compound	space group	case	theory	remark	result	lab value
AgBiS2	C2/c	-	r2SCAN	-	energy of formation -0.32 eV per atom	AgBiS2 (phase not stated): formation enthalpy = -118.6 kJ/mol (298 K, EMF)
AlF6Na3	R3	-	r²SCAN+rVV10	-	lowest optical vibration at Γ 96 cm⁻¹; highest vibration at Γ, with the longitudinal shift 683 cm⁻¹	-
CdMnSe2	P-4m2	-	r²SCAN+rVV10	-	net moment 0.00 μB per atom	-
FeNiP4	P21	-	r²SCAN+rVV10	-	density 5.04 g/cm³; energy above competing phases 27 meV/atom; cohesive energy 4.44 eV/atom	-
PPtTh	P-6m2	wavelength: 633, thickness: 10	PBEsol	-	least plasma energy over polarisations 2.63 eV; ratio of the second-greatest to the greatest of the three principal plasma energies 0.50; reflectance at 633 nm 52 %; plasmonic quality −ε1/ε2 at 633 nm 0.00; lightness L* 74; redness a* 2	-
As3YZr2	P-3m1	-	r²SCAN+rVV10	-	net moment 0.00 μB per atom	-
Mg2O6ScTa	R32	-	r²SCAN+rVV10	-	volume 11.1 Å³ per atom	-
CaTiN2	P4/nmm	-	r²SCAN+rVV10	-	density 3.61 g/cm³; energy above competing phases -85 meV/atom; cohesive energy 5.88 eV/atom	-
Ru2Al3	I4/mmm	-	r2SCAN	-	volume 13.5 Å³ per atom	-
FLi2Rh	R-3m	-	r2SCAN	-	energy of formation -1.61 eV per atom	-
Na2PdAg3	R-3m	-	isotropic Eliashberg theory in PBEsol	-	superconducting temperature by isotropic Eliashberg theory 0.0 K	-
NiP2S6	P2	-	r²SCAN+rVV10	-	volume 21.8 Å³ per atom	-
Ca3Hf3Lu2O12	Ia-3d	-	r2SCAN	-	energy of formation -3.56 eV per atom	-
Cs2B4O7	Fdd2	-	a learned potential, harmonic, on a structure that the potential relaxed and DFT didn't	-	lowest optical phonon at Γ (negative if imaginary) by a learned potential 26 cm⁻¹; highest phonon at Γ without the LO shift by a learned potential 1478 cm⁻¹; lowest phonon among the waves that double the cell (negative if imaginary) by a learned potential 9 cm⁻¹; most imaginary phonon (negative, or 0 if there is none) by a learned potential 0 cm⁻¹; top of the phonon spectrum by a learned potential 1478 cm⁻¹; mean phonon frequency by a learned potential 595 cm⁻¹	-
ilmenite NaNbO3	-	-	HSE06, on the structure from r²SCAN	-	electronic permittivity in HSE06 3.57	-
Cu2S4TiZn	I-4	-	HSE06 with spin-orbit coupling	-	theoretical band gap 1.77 eV	-
anti-Ruddlesden-Popper OP2Sr4	-	-	r²SCAN+rVV10	without LO-TO splitting	top optical phonon 388 cm⁻¹	-
LiICl2	R-3m	-	r²SCAN+rVV10	-	theoretical Kane energy of the transition across the least direct gap 0.00 eV	-
LiS2Sc	I41/amd	-	r²SCAN, of the electrons alone, at long wavelengths	-	refractive index 2.580; birefringence 0.061	-
KMgN	P4/nmm	-	HSE06	-	theoretical band gap 2.35 eV	-
Na2O4W	C2/c	-	r²SCAN+rVV10	-	energy above competing phases 28 meV/atom	-
AsCdP	I212121	-	r2SCAN	-	energy of formation -0.15 eV per atom	-
ordered PtCd0.5Zn0.5	P4/mmm	-	r2SCAN	-	density 15.17 g/cm³; energy above competing phases -6 meV/atom; cohesive energy 4.00 eV/atom; states at Fermi level 0.23 per eV per atom	-
BiO6SbSr2	P21/c	-	r2SCAN	-	density-of-states mass of the electrons 0.48 mₑ; electron mass in the lightest direction 0.40 mₑ; electron mass in the heaviest direction 0.57 mₑ; electrons' distance to the next band at their edge 0.11 eV; density-of-states mass of the holes 2.56 mₑ; hole mass in the lightest direction 0.80 mₑ	-